{"formula": "cubic Ni (1 1 0) surface", "sg": "Fm-3m", "case": "film thickness 9.8 Å", "xc": "DFT-PBE", "magnetization M [μB/atom]": 0.65}